compound	case	method	remark	result
a Si dangling bond (backed by three O) with added S near the interface of SiO2 on Si(110)	4.3 Å into the amorphous SiO2 from interface 2	DFT-r2SCAN	one site in one model; the site was built around H, so may be tight; a lower structure may be missing; not checked against measurements	S binding energy at fixed charge state q = 0 (free-atom reference, positive = bound) 3.66 eV; binding energy referenced to a single S atom in vacuum (p-type limit with EF at the Si VBM, positive for exothermic binding) 3.12 eV; sulfur binding energy referenced to the free atom for a Fermi level in the middle of the silicon band gap (positive when bound) 3.57 eV; S binding energy with respect to the isolated atom, Fermi energy at the conduction-band edge of Si (positive if binding is favourable) 4.11 eV
regular Si-Si bond with added S near the interface of SiO₂ on Si₀.₅Ge₀.₅(001) strained to Si	z = 1.6 Å into Si₀.₅Ge₀.₅, with z = 0 at interface 1	HISS	one site in one model; not checked against measurements	S binding energy at fixed charge state q = 0 (free-atom reference, positive = bound) 3.52 eV; S binding energy Eb (free-atom reference, EF at the Si₀.₅Ge₀.₅ VBM, positive = bound) 3.52 eV; S binding energy relative to the gas-phase atom (positive when bound, EF midway between the VBM and CBM of Si₀.₅Ge₀.₅) 3.52 eV; energy released on binding a free S atom with the Fermi level at the bottom of the Si₀.₅Ge₀.₅ conduction band 3.52 eV